GGA-PBE predicts that cubic lithium sulfide (-2.4% isotropic strain within the (111) plane) has a m$_h$* (harmonic average over directions) of 0.708 m0.
GGA-PBEsol gives famatinite (Cu$_3$SbS$_4$) (external pressure of 8 GPa) (remark: doubtful) a phonon-limited in-plane resistivity ρ$_{ab}$ at 300 K of 95.79 uOhm cm, a phonon-limited electrical resistivity ρ$_c$ at 300 K of 145.1 uOhm cm, a λ of 0.288 and an electron mean free path at 300 K of 6.715 nm.
r²SCAN gives orthorhombic WMoIrAg [Pmm2] a volume per atom of 15.3 Å³ per atom.
GGA-PBE gives trigonal BeZnSeTe [P3m1] a m$_h$* (harmonic average over directions) of 0.333 m0.
GGA-PBEsol gives hexagonal LuAuGe [P6$_3$mc] (external pressure of 12 GPa) a density of states within about 0.2 eV of the Fermi energy of 0.151 states/eV per atom, an intraband plasma frequency ω$_p$ (isotropic average) of 2.028 eV, an in-plane Drude plasma frequency of 2.228 eV, an intraband plasma frequency ω$_p$ (E ∥ c) of 1.551 eV, a bulk resistivity × MFP, directional mean of 61.95 10⁻¹⁶ Ω m² and a basal-plane ρλ of 55.64 10⁻¹⁶ Ω m².
GGA-PBEsol predicts that ZnSiN2 [R-3m] has a m$_h$* (harmonic average over directions) of 0.666 m0, a modulus of rigidity (Hill average) of 126.9 GPa, a Young's modulus E in the Hill approximation of 326.0 GPa, a second-order elastic constant C$_{11}$ of 547.8 GPa and a second-order elastic constant C$_{12}$ of 133.6 GPa.
DFT-LDA predicts that cubic PdAsSe [P2$_1$3] has a density of states within about 0.4 eV of the Fermi energy of 0.430 states/eV per atom.
GGA-PBEsol gives tetragonal B$_2$AsSb [P$\bar{4}$m2] (-2.25% isotropic strain within the (001) plane) a volume per atom of 15.2 Å³ per atom.